compound  symmetry  theory  remark  enthalpy of mixing ΔH_mix from the C2/c end members Sr₃Ga₂P₄ and Ca₃Ga₂P₄ [meV atom⁻¹]
monoclinic Ca₃Ga₄P₈Sr₃  C2, No. 5  TPSSh  doubtful: it includes the strain energy of another functional's geometry  6.8